DFT results

Crystal, Symmetry, Case, Theory, Electron affinity [eV]
SnSrRb2Te4 (001), I-42m, 11.9 Å film, EV93, 3.66
Al5P4Sb (100), I-4, 4.4 Å film, BLYP+D3, 4.39